First-principles data

Formula & System & Functional & Remark & Result \\
\hline
single Sn atom on suspended 1H-MoS2 monolayer with three S-column vacancies surrounding a single ring & at the top of the penetration barrier & r2SCAN+rVV10 & - & distance from the sheet's mid-plane 0.00 Å; Bader charge of Sn -0.52 e; Hirshfeld moment of Sn 0.03 μB; net spin moment 0 μB; shortest Sn-Mo distance 2.52 Å; deformation energy of the sheet 3.26 eV \\
lone sodium atom on a free-standing one-layer 1H-MoSe2 membrane with one vacant Se column (two Se atoms missing) & as adsorbed & r2SCAN+rVV10 & this method missed its lab check & distance from the sheet's mid-plane 2.86 Å \\
lone Cr atom on a substrate-free pristine 1H-MoTe2 single layer & at the top of the penetration barrier & r2SCAN+rVV10 & the top is a crossing of two electronic states & distance from the sheet's mid-plane 1.63 Å; Bader charge of Cr 0.58 e; Hirshfeld moment of Cr 3.57 μB; net spin moment 4 μB; shortest Cr-Te distance 2.45 Å; shortest Cr-Mo distance 2.69 Å \\
lone Ru atom on a substrate-free pristine 1H-TaS2 single layer & as adsorbed & rev-vdW-DF2 & the same calculation in r2SCAN+rVV10 missed its lab check & distance from the sheet's mid-plane 1.73 Å \\
one Rh adatom on free-standing graphene with an alternating N,O rim-substituted divacancy (4 substituted sites) & at the top of the penetration barrier & r2SCAN+rVV10 & - & distance from the sheet's mid-plane 0.85 Å; Bader charge of Rh 0.73 e; shortest Rh-N distance 2.04 Å; shortest Rh-O distance 2.14 Å; deformation energy of the sheet 0.52 eV \\
one Bi atom on free-standing monolayer h-BN with a single B vacancy whose 3 rim atoms are replaced by O & where it lands & r2SCAN+rVV10 & this method missed its lab check & distance from the sheet's mid-plane 3.29 Å \\
one Ir atom on free-standing monolayer h-BN with a four-atom hole (one N and its three neighbours) & where it lands & r2SCAN+rVV10 & this method missed its lab check & distance from the sheet's mid-plane 0.00 Å \\
one Cr atom on free-standing monolayer 1T-ZrS2 with two S vacancies, one in each face and as close as they can be & where it lands & r2SCAN+rVV10 & this method missed its lab check & distance from the sheet's mid-plane 1.75 Å \\
one V atom on free-standing pristine monolayer GaS & at its deepest site & r2SCAN+rVV10 & - & distance from the sheet's mid-plane 0.00 Å; Bader charge of V 0.69 e; Hirshfeld moment of V 2.89 μB; net spin moment 5 μB; shortest V-S distance 2.39 Å; shortest V-Ga distance 2.56 Å \\
single Bi atom on a freestanding 1L graphene sheet with no defects & at the top of the penetration barrier & r2SCAN+rVV10 & - & distance from the sheet's mid-plane 0.00 Å; Bader charge of Bi 1.29 e; shortest Bi-C distance 2.10 Å; deformation energy of the sheet 15.35 eV \\
one Li atom on free-standing monolayer 1H-TaS2 with one Ta vacancy & at the transition state for passing through & rev-vdW-DF2 & - & distance from the sheet's mid-plane 2.43 Å; Bader charge of Li 0.88 e; Hirshfeld moment of Li 0.01 μB; net spin moment 0.46 μB; shortest Li-S distance 2.29 Å; deformation energy of the sheet 0.63 eV \\
one Cu adatom on free-standing monolayer 1H-MoS2 with a 21.8° pentagon-heptagon tilt boundary containing S-S bonds & at the top of the penetration barrier & r2SCAN+rVV10 & - & distance from the sheet's mid-plane 0.16 Å; Bader charge of Cu 0.37 e; Hirshfeld moment of Cu 0.00 μB; net spin moment 1 μB; shortest Cu-S distance 2.18 Å; shortest Cu-Mo distance 2.54 Å \\
single Cu atom on Se-deficient freestanding monolayer 1T-PtSe2, with a closest pair of Se atoms removed from the top and bottom surfaces & at the top of the penetration barrier & r2SCAN+rVV10 & - & distance from the sheet's mid-plane 0.60 Å; Bader charge of Cu 0.36 e; Hirshfeld moment of Cu 0.06 μB; net spin moment 1 μB; shortest Cu-Pt distance 2.35 Å; shortest Cu-Se distance 2.46 Å \\
single Ir atom on freestanding pristine monolayer GaSe & most stable binding configuration & r2SCAN+rVV10 & - & distance from the sheet's mid-plane 0.00 Å; Bader charge of Ir -0.86 e; Hirshfeld moment of Ir 0.32 μB; net spin moment 1 μB; shortest Ir-Ga distance 2.52 Å; shortest Ir-Se distance 2.63 Å \\
Cr adatom on a free-standing graphene monolayer with one missing C atom & at the top of the penetration barrier & r2SCAN+rVV10 & - & distance from the sheet's mid-plane 0.37 Å; Bader charge of Cr 1.20 e; Hirshfeld moment of Cr 2.39 μB; net spin moment 2 μB; shortest Cr-C distance 1.76 Å; deformation energy of the sheet 2.44 eV \\
one hafnium atom on free-standing monolayer 1H-MoSe2 with one molybdenum vacancy & as adsorbed & r2SCAN+rVV10 & this method missed its lab check & distance from the sheet's mid-plane 2.69 Å \\
single Ag atom on freestanding graphene with a divacancy reconstructed into three pentagons and three heptagons & at the top of the penetration barrier & r2SCAN+rVV10 & - & distance from the sheet's mid-plane 0.29 Å; Bader charge of Ag 0.65 e; shortest Ag-C distance 1.96 Å; deformation energy of the sheet 9.59 eV \\
Pd adatom on a free-standing graphene monolayer with one missing C atom & as adsorbed & r2SCAN+rVV10 & this method missed its lab check & distance from the sheet's mid-plane 1.32 Å \\
one Ti atom on free-standing monolayer h-BN with a single B vacancy, at 4% biaxial tension & at the top of the penetration barrier & r2SCAN+rVV10 & - & distance from the sheet's mid-plane 0.00 Å; Bader charge of Ti 1.68 e; Hirshfeld moment of Ti 0.91 μB; net spin moment 1 μB; shortest Ti-N distance 1.83 Å; deformation energy of the sheet 0.51 eV \\
single Mg atom on free-standing graphene with a six-atom vacancy (one ring removed) whose 6 edge atoms are substituted by N & as adsorbed & r2SCAN+rVV10 & this method missed its lab check & distance from the sheet's mid-plane 0.00 Å \\
single Ru atom on suspended 1H-MoS2 monolayer with three S-column vacancies surrounding a single ring & as adsorbed & r2SCAN+rVV10 & this method missed its lab check & distance from the sheet's mid-plane 1.41 Å \\
single Hf atom on freestanding pristine monolayer GaSe & as adsorbed & r2SCAN+rVV10 & this method missed its lab check & distance from the sheet's mid-plane 4.00 Å \\
Sn adatom on pristine freestanding monolayer h-BN & as adsorbed & r2SCAN+rVV10 & this method missed its lab check & distance from the sheet's mid-plane 2.72 Å \\
single Sr adatom on suspended graphene containing a H-passivated divacancy, one H on each of its 4 edge atoms & at the top of the penetration barrier & r2SCAN+rVV10 & - & distance from the sheet's mid-plane 0.00 Å; Bader charge of Sr 1.53 e; shortest Sr-H distance 2.33 Å; shortest Sr-C distance 2.43 Å; deformation energy of the sheet 3.99 eV \\
lone Fe atom on a substrate-free pristine 1H-WS2 single layer & at the top of the penetration barrier & r2SCAN+rVV10 & - & distance from the sheet's mid-plane 0.00 Å; Bader charge of Fe 0.48 e; Hirshfeld moment of Fe 1.70 μB; net spin moment 2 μB; shortest Fe-W distance 2.23 Å; shortest Fe-S distance 2.38 Å \\
lone zinc atom on a free-standing one-layer 1H-WS2 membrane with one vacant S column (two S atoms missing) & as adsorbed & r2SCAN+rVV10 & this method missed its lab check & distance from the sheet's mid-plane 3.76 Å \\
single Rh atom on S-deficient freestanding monolayer 1T-HfS2, with a closest pair of S atoms removed from the top and bottom surfaces & at the top of the penetration barrier & r2SCAN+rVV10 & - & distance from the sheet's mid-plane 0.12 Å; Bader charge of Rh -0.56 e; shortest Rh-S distance 2.37 Å; shortest Rh-Hf distance 2.41 Å; deformation energy of the sheet 1.03 eV \\
one Ar atom on free-standing monolayer h-BN with a triangular nine-atom hole (six B and three N) whose 9 rim atoms each carry one H & at the transition state for passing through & r2SCAN+rVV10 & - & distance from the sheet's mid-plane 0.01 Å; lateral distance from the defect's centre 0.42 Å; Bader charge of Ar 0.00 e; shortest distance from the guest Ar to the sheet's H 2.37 Å; widening of the opening (mean in-plane move of the nearest atoms away from the guest) 0.08 Å; largest displacement of an atom of the sheet 0.34 Å \\
one He atom on free-standing pristine monolayer 1T-PtSe2 & permeation TS & r2SCAN+rVV10 & bonds of the sheet break open & distance from the sheet's mid-plane 0.34 Å; Bader charge of He -0.07 e; shortest distance from the guest He to the sheet's Pt 2.03 Å; widening of the opening (mean in-plane move of the nearest atoms away from the guest) 0.10 Å; largest displacement of an atom of the sheet 0.91 Å; deformation energy of the sheet 1.92 eV \\
one He atom on free-standing pristine hexagonal bilayer SiO2 & in its well within the opening & r2SCAN+rVV10 & - & distance from the sheet's mid-plane 0.01 Å; Bader charge of He -0.01 e; shortest distance from the guest He to the sheet's O 3.04 Å; shortest distance from the guest He to the sheet's Si 3.43 Å; widening of the opening (mean in-plane move of the nearest atoms away from the guest) 0.00 Å; largest displacement of an atom of the sheet 0.04 Å \\
individual Ne atom on a defect-free, free-standing trigonal prismatic (1H) MoS2 monolayer & permeation TS & r2SCAN+rVV10 & - & distance from the sheet's mid-plane 0.53 Å; Bader charge of Ne -0.11 e; shortest distance from the guest Ne to the sheet's Mo 2.15 Å; widening of the opening (mean in-plane move of the nearest atoms away from the guest) 0.25 Å; largest displacement of an atom of the sheet 0.31 Å; deformation energy of the sheet 2.57 eV \\
lone Mo atom on a substrate-free pristine 1H-MoTe2 single layer & at the top of the penetration barrier & r2SCAN+rVV10 & - & distance from the sheet's mid-plane 2.65 Å; Bader charge of Mo 0.49 e; Hirshfeld moment of Mo 2.98 μB; net spin moment 4 μB; shortest Mo-Te distance 2.50 Å; shortest Mo-Mo distance 3.02 Å \\